Simulation summary

PBEsol ΔSCF on r²SCAN+rVV10 geometries predicts that a C atom (in C7H20HfN3; bonded to 2 H, N and C; one of 2 alike) of the adsorbed product of the step O-Hf(NEtMe)3* + MeNH2 → O-Hf(NHMe)(NEtMe)2* + HNEtMe (earlier: Hf(NEtMe)4 binds at O-H and loses NEtMe as HNEtMe) on SiO2(101) (α-cristobalite, single SiOH: 4.9 nm⁻²) (coverage 0.61 × 10¹⁴ cm⁻²) (remark: not checked against measurements; the product may have lower forms) has a core-level C 1s binding-energy shift (relative to C bonded to 2 H, N and C in gaseous Hf(NEtMe)4) of -0.20 eV.

r²SCAN ΔSCF on r²SCAN+rVV10 geometries predicts that a C atom (in C5H13O2Si; bonded to 3 H and O; one of 2 alike) of the adsorbed product of the step Si-H* + Si(nPr)(OMe)3 → Si-Si(nPr)(OMe)2* + MeOH on (2×1)-reconstructed Si(100) surface with each dimer atom capped by one H (coverage 0.85 × 10¹⁴ cm⁻²) (remark: not checked against measurements; the product may have lower forms) has a core-level C 1s binding-energy shift (relative to C bonded to 3 H and O in gaseous Si(nPr)(OMe)3) of -1.37 eV, an initial-state part of the C 1s shift (relative to C bonded to 3 H and O in gaseous Si(nPr)(OMe)3) of 0.31 eV and a final-state (screening) part of the C 1s shift (relative to C bonded to 3 H and O in gaseous Si(nPr)(OMe)3) of -1.68 eV.

PBEsol ΔSCF on r²SCAN+rVV10 geometries gives a C atom (in CO; bonded to O, and to 4 W of the surface) of the adsorbed product of the step CoCp(CO)2 → Co(C5H5)(CO)* + CO* on clean W(110) (coverage 0.88 × 10¹⁴ cm⁻²) (remark: not checked against measurements; the product may have lower forms) a core-level C 1s binding-energy shift (relative to C bonded to O and Co in gaseous CoCp(CO)2, after adding the adsorbate-free surface's work function) of -2.98 eV.

r²SCAN ΔSCF on r²SCAN+rVV10 geometries gives a C atom (bonded to 3 F and C) of intact adsorbed CF3COOH on clean C54 TiSi2(001) surface (coverage 0.64 × 10¹⁴ cm⁻²) (remark: not checked against measurements; the thin slab distorts; the surface is metastable, as it has a lower form) a core-level C 1s binding-energy shift (relative to C bonded to 3 F and C in gaseous CF3COOH, after adding the adsorbate-free surface's work function) of -2.84 eV, an initial-state part of the C 1s shift (relative to C bonded to 3 F and C in gaseous CF3COOH, after adding the adsorbate-free surface's work function) of -0.45 eV and a final-state (screening) part of the C 1s shift (relative to C bonded to 3 F and C in gaseous CF3COOH, after adding the adsorbate-free surface's work function) of -2.39 eV.

RPBE ΔSCF on r²SCAN+rVV10 geometries predicts that a C atom (in CHO2; bonded to 2 O, and to 2 Ru of the surface) of reacted HCOOH (split into CHO2 (on Al and Ru) and H (on Ru)) on clean RuAl(110) surface (coverage 1.00 × 10¹⁴ cm⁻²) (remark: not checked against measurements; other products may be lower) has a core-level C 1s binding-energy shift (relative to C bonded to H and 2 O in gaseous HCOOH, after adding the adsorbate-free surface's work function) of -4.34 eV.

r²SCAN ΔSCF on r²SCAN+rVV10 geometries predicts that a C atom (in C14H17Ru; bonded to 2 H and 2 C; one of 2 alike) of the adsorbed product of the step Ru(EtCp)2 → C14H17Ru* + H* (Ru(EtCp)2 dissociates at a C-H bond of an ethyl's CH3) on Ru(0001), with a quarter layer of O in hcp hollows (2×2) (coverage 0.99 per nm²) (remark: not checked against measurements; the product may have lower forms) has a core-level C 1s binding-energy shift (relative to C bonded to 2 H and 2 C in gaseous Ru(EtCp)2, after adding the adsorbate-free surface's work function) of -0.48 eV, an initial-state part of the C 1s shift (relative to C bonded to 2 H and 2 C in gaseous Ru(EtCp)2, after adding the adsorbate-free surface's work function) of 1.08 eV and a final-state (screening) part of the C 1s shift (relative to C bonded to 2 H and 2 C in gaseous Ru(EtCp)2, after adding the adsorbate-free surface's work function) of -1.56 eV.

r²SCAN ΔSCF on r²SCAN+rVV10 geometries predicts that a C atom (bonded to 2 H, C and Zn, and to Al of the surface; C-C 1.54 Å, C-Zn 2.02 Å, C-surface Al 2.31 Å) of intact adsorbed ZnEt2 on bare α-Al2O3 (0001) substrate (coverage 0.73 × 10¹⁴ cm⁻²) (remark: not checked against measurements; at best metastable, as a reacted form is lower) has a core-level C 1s binding-energy shift (relative to C bonded to 2 H, C and Zn in gaseous ZnEt2) of 0.60 eV, an initial-state part of the C 1s shift (relative to C bonded to 2 H, C and Zn in gaseous ZnEt2) of 1.58 eV and a final-state (screening) part of the C 1s shift (relative to C bonded to 2 H, C and Zn in gaseous ZnEt2) of -0.98 eV.

HSE06 ΔSCF on r²SCAN+rVV10 geometries predicts that a C atom (in C2H6Al; bonded to 3 H and Al; one of 2 alike) of the adsorbed product of the step O-H* + AlMe3 → O-AlMe2* + CH4 on am-InGaZnO4 with a surface OH concentration of 6.9 per nm² (coverage 0.86 × 10¹⁴ cm⁻²) (remark: not checked against measurements; one small patch, and a learned potential made the glass; the surface is metastable, as it has a lower form; the product may have lower forms) has a core-level C 1s binding-energy shift (relative to C bonded to 3 H and Al in gaseous AlMe3) of -1.63 eV.

RPBE ΔSCF on r²SCAN+rVV10 geometries gives a C atom (bonded to 2 O and C, and to Mo of the surface) of intact adsorbed tBuCOOH on clean Mo(110) (coverage 0.89 × 10¹⁴ cm⁻²) (remark: not checked against measurements) a core-level C 1s binding-energy shift (relative to C bonded to 2 O and C in gaseous tBuCOOH, after adding the adsorbate-free surface's work function) of -3.44 eV.

HSE06 ΔSCF predicts that a C atom (bonded to 1 H at 1.08 Å and 3 Si at 1.86 to 1.88 Å; bonded to the added H; 3.9 Å into the 4H-SiC from the interface at the Si face (0001) of 4H-SiC) (the lower in binding energy of 2 such) at a Si vacancy with added 4 H (charge 0; 3.2 Å into the 4H-SiC from the interface at the Si face (0001) of 4H-SiC) in a stack of 4H-SiC/SiO2 heterostructure formed on the polar faces (remark: atoms' shifts narrowly missed their lab check; one small model of the interface) has a core-level C 1s binding-energy shift (relative to the same atom without the defect) of 0.02 eV.

RPBE ΔSCF on r²SCAN+rVV10 geometries gives a C atom (in C6H15InN; bonded to 2 H, C and In) of reacted (3-dimethylaminopropyl)dimethylindium (split into C6H15InN (on Cu) and CH3 (on Cu)) on clean Cu(111) (coverage 1.14 × 10¹⁴ cm⁻²) (remark: not checked against measurements; other products may be lower) a core-level C 1s binding-energy shift (relative to C bonded to 2 H, C and In in gaseous InMe2(dmp), after adding the adsorbate-free surface's work function) of -0.51 eV.

RPBE ΔSCF on r²SCAN+rVV10 geometries gives a C atom (in CO; bonded to O, and to Ir of the surface; one of 2 alike) of reacted Cr(CO)6 (split into C4CrO4 (on Ir) and 2 × CO (on Ir)) on clean Ir(111) (coverage 0.98 × 10¹⁴ cm⁻²) (remark: not checked against measurements; other products may be lower) a core-level C 1s binding-energy shift (relative to C bonded to O and Cr in gaseous Cr(CO)6, after adding the adsorbate-free surface's work function) of -1.91 eV.